Simulation summary

DFT-r2SCAN predicts that Al<sub>2</sub>Pd<sub>8</sub>Ge (space group C2/m, #12) has a unscreened plasma energy of free electrons of 4.69 eV, a least unscreened plasma energy over polarisations of 4.37 eV, a plasmonic quality −ε1/ε2 at 633 nm of 0.32, a sunlight absorbed by an opaque piece of 37 %, a daylight through a 10 nm film of 29 % and a width of hyperbolic range of 0.00 eV.
DFT-r2SCAN gives Ir<sub>2</sub>BaGeAs (space group I4mm, #107) a unscreened plasma energy of free electrons of 3.59 eV, a least unscreened plasma energy over polarisations of 2.99 eV, a lowest plasmon of 0.84 eV, a width of clear window above plasmon of 0.00 eV, a sunlight absorbed by an opaque piece of 55 % and a daylight through a 10 nm film of 33 %.
DFT-r2SCAN gives TiHf<sub>3</sub>N<sub>2</sub> (space group Amm2, #38) a unscreened plasma energy of free electrons of 3.91 eV, a least unscreened plasma energy over polarisations of 2.86 eV, a lowest plasmon of 18.25 eV, a sunlight absorbed by an opaque piece of 49 %, a daylight through a 10 nm film of 30 % and a width of hyperbolic range of 0.00 eV.
DFT-r2SCAN gives Al<sub>6</sub>AuPdBa<sub>2</sub> (space group R-3m, #166) a unscreened plasma energy of free electrons of 3.13 eV, a lowest plasmon of 11.52 eV, a sunlight absorbed by an opaque piece of 44 %, a daylight through a 10 nm film of 20 %, a width of hyperbolic range of 0.00 eV and a mean interband ε2 from 800 to 2500 nm of 27.